Calculated properties

Y4Al4O11 [P1] by at 0 K, r2SCAN => largest clamped electro-optic coefficient 2.36 pm/V, maximum clamped n³r/ε (ε along the applied field) 1.24 pm/V, clamped n³r along the optimal direction 21.9 pm/V
LiBa2InTe3 [P3m1] by at 0 K, r2SCAN+rVV10 => largest clamped electro-optic coefficient 7.85 pm/V, maximum clamped electro-optic figure of merit n³r 121.0 pm/V, constant-strain n³r normalised by the permittivity along the field for the most favourable direction 10.50 pm/V
Ag2I4Zn [I-4] by at 0 K, r2SCAN => largest clamped electro-optic coefficient 5.66 pm/V, maximum clamped electro-optic figure of merit n³r 52.7 pm/V, maximum clamped n³r/ε (ε along the applied field) 8.05 pm/V
GaN3TiZn [P21] by at 0 K, r2SCAN => largest clamped electro-optic coefficient 3.60 pm/V, maximum clamped n³r/ε (ε along the applied field) 4.42 pm/V, clamped n³r along the optimal direction 63.9 pm/V